Simulation summary

When thermal AB-cycle ALD of Al3Ti (A = TiF4, B = Al(C2H5)3) on Al-terminated Al3Ti(110) (doses: 10 Pa for 2 s then 100 Pa for 10 s, with 5 s purges) is calculated with a mean-field microkinetic model on r²SCAN+rVV10//rev-vdW-DF2 (worse than guessing on published processes) (remark: this model missed its lab check; saturation is unsure, as dense layers rebuild the surface; self-limited growth, off the film's composition, with solid TiC favoured), the net Al loading per cycle at T = 200 °C is 0.66 atoms/nm² and the net Ti loading per cycle at T = 200 °C is 0.63 atoms/nm².
We ran a mean-field microkinetic model on r²SCAN+rVV10//rev-vdW-DF2 (worse than guessing on published processes) on thermal ALD of NiAl on Al/Ni-terminated NiAl(110) from Ni(iPr-dad)2, then Al(CH3)2Cl, then H2 (doses: 10 Pa for 2 s then 100 Pa for 10 s then 100 Pa for 10 s, with 5 s purges, iPr-dad: 1,4-diisopropyl-1,4-diazabutadiene) (remark: this model missed its lab check; the model has no sink for the precursor's carbon, so any that stays limits growth; no growth of NiAl, with solid AlN favoured; that may be false, as this functional puts deposition too far uphill; not yet steady) and found that its net Al loading per cycle at T = 100 °C is 0.00 atoms/nm², its net Ni loading per cycle at T = 100 °C is 0.010 atoms/nm², its net Al loading per cycle at T = 200 °C is 0.013 atoms/nm² and its net Ni loading per cycle at T = 200 °C is 0.00 atoms/nm².
When three-step thermal ALD of Al3Ta with Ta(CH3O)5, AlI3 and H2 pulses, in that order, on Al-terminated Al3Ta(110) (doses: 10 Pa for 2 s then 100 Pa for 10 s then 100 Pa for 10 s, with 5 s purges) is calculated with a mean-field microkinetic model on rev-vdW-DF2 (worse than guessing on published processes) (remark: this model missed its lab check; the model has no sink for the precursor's carbon, so any that stays limits growth; saturation is unsure, as dense layers rebuild the surface; by-products leave only because the model's crowding weakens their binding; self-limited growth, off the film's composition, with solid TaC favoured; not yet steady), the net Al loading per cycle at T = 200 °C is 0.00 atoms/nm² and the net Ta loading per cycle at T = 200 °C is 0.16 atoms/nm².
When thermal ALD of RuAl on Al-terminated RuAl(100) from [RuCl2(CO)3]2, then AlH(CH3)2 (doses: 10 Pa for 2 s then 100 Pa for 10 s, with 5 s purges) is calculated with a mean-field microkinetic model on r²SCAN+rVV10//rev-vdW-DF2 (worse than guessing on published processes) (remark: this model missed its lab check; growth from the precursor alone may be false; the model has no sink for the precursor's carbon, so any that stays limits growth; some by-products' volatility is assumed; the cycles deposit an excess of the co-reactant's metal, with solid Al2O3 favoured; the co-reactant alone keeps depositing its own metal), the net Al loading per cycle at T = 400 °C is 21 atoms/nm² and the net Ru loading per cycle at T = 400 °C is 0.00 atoms/nm².
When RhAl film growth from [RhCl(CO)2]2–AlCl3–H2 thermal ALD cycles on RhAl(110) terminated by both aluminum and rhodium (doses: 10 Pa for 2 s then 100 Pa for 10 s then 100 Pa for 10 s, with 5 s purges) is calculated with a mean-field microkinetic model on RPBE//rev-vdW-DF2 (worse than guessing on published processes) (remark: this model missed its lab check; growth from the precursor alone may be false; the model has no sink for the precursor's carbon, so any that stays limits growth; unlimited, CVD-like growth from an endless supply of gas, off the film's composition), the net Al loading per cycle at T = 300 °C is -0.0060 atoms/nm², the net Rh loading per cycle at T = 300 °C is 15 atoms/nm², the net Al loading per cycle at T = 400 °C is 0.00 atoms/nm² and the net Rh loading per cycle at T = 400 °C is 110 atoms/nm².
We ran a mean-field microkinetic model on r²SCAN+rVV10//rev-vdW-DF2 (worse than guessing on published processes) on thermal ALD of TiAl on Al-terminated γ-TiAl(110) from Ti(N(CH3)2)3Cp, then AlH(CH3)2 (doses: 10 Pa for 2 s then 100 Pa for 10 s, with 5 s purges) (remark: this model missed its lab check; the model has no sink for the precursor's carbon, so any that stays limits growth; the slab's lower magnetic state isn't used; no growth of TiAl, with solid TiN favoured; that may be false, as this functional puts deposition too far uphill) and found that its net Al loading per cycle at T = 100 °C is 0.00 atoms/nm² and its net Ti loading per cycle at T = 100 °C is 0.00 atoms/nm².
We ran a mean-field microkinetic model on optB88-vdW//rev-vdW-DF2 (worse than guessing on published processes) on thermal ALD of Al3Sc on Al/Sc-terminated Al3Sc(111) from Sc(Me-amd)3, then AlH3(N(CH3)3) (doses: 10 Pa for 2 s then 100 Pa for 10 s, with 5 s purges, Me-amd: N,N'-dimethylacetamidinate) (remark: this model missed its lab check; the precursor already loosens a ligand as it lands; the model has no sink for the precursor's carbon, so any that stays limits growth; saturation is unsure, as dense layers rebuild the surface; the cycles deposit an excess of the co-reactant's metal, with solid AlN favoured; the co-reactant alone keeps depositing its own metal) and found that its net Al loading per cycle at T = 100 °C is 26000 atoms/nm² and its net Sc loading per cycle at T = 100 °C is 0.00 atoms/nm².
We ran a mean-field microkinetic model on optB88-vdW//rev-vdW-DF2 (worse than guessing on published processes) on thermal ALD of IrAl on Al/Ir-terminated IrAl(110) from Ir(acac)(CO)2, then Al(C2H5)3 (doses: 10 Pa for 2 s then 100 Pa for 10 s, with 5 s purges, acac: acetylacetonate) (remark: this model missed its lab check; growth from the precursor alone may be false; the model has no sink for the precursor's carbon, so any that stays limits growth; no growth of IrAl, with solid Al2O3 favoured; that may be false, as this functional puts deposition too far uphill; not yet steady) and found that its net Al loading per cycle at T = 100 °C is 0.00 atoms/nm², its net Ir loading per cycle at T = 100 °C is 0.0095 atoms/nm², its net Al loading per cycle at T = 200 °C is 0.013 atoms/nm², its net Ir loading per cycle at T = 200 °C is 0.00 atoms/nm², its net Al loading per cycle at T = 300 °C is 0.0081 atoms/nm² and its net Ir loading per cycle at T = 300 °C is 0.00 atoms/nm².
When thermal ALD of CuAl2 on Al-terminated θ-CuAl2(001) from [Cu(iPr-amd)]2, then Al(CH3CH(CH2)CH3)3 (doses: 10 Pa for 2 s then 100 Pa for 10 s, with 5 s purges, iPr-amd: N,N'-diisopropylacetamidinate) is calculated with a mean-field microkinetic model on rev-vdW-DF2 (worse than guessing on published processes) (remark: this model missed its lab check; the precursor already loosens a ligand as it lands; the model has no sink for the precursor's carbon, so any that stays limits growth; saturation is unsure, as dense layers rebuild the surface; no growth of CuAl2, with solid AlN favoured; that may be false, as this functional puts deposition too far uphill; the co-reactant alone keeps depositing its own metal), the net Al loading per cycle at T = 100 °C is 0.00 atoms/nm² and the net Cu loading per cycle at T = 100 °C is 0.00 atoms/nm².
We ran a mean-field microkinetic model on r²SCAN+rVV10//rev-vdW-DF2 (worse than guessing on published processes) on thermal ALD of CoAl on Al/Co-terminated CoAl(110) from Co(iPr-amd)2, then AlH(CH3)2 (doses: 10 Pa for 2 s then 100 Pa for 10 s, with 5 s purges, iPr-amd: N,N'-diisopropylacetamidinate) (remark: this model missed its lab check; the precursor already loosens a ligand as it lands; the model has no sink for the precursor's carbon, so any that stays limits growth; the precursor may be bound too weakly, as this method favours another spin; the slab's lower magnetic state isn't used; no growth of CoAl, with solid AlN favoured; that may be false, as this functional puts deposition too far uphill; the co-reactant alone keeps depositing its own metal; not yet steady) and found that its net Al loading per cycle at T = 200 °C is 0.28 atoms/nm² and its net Co loading per cycle at T = 200 °C is 0.00 atoms/nm².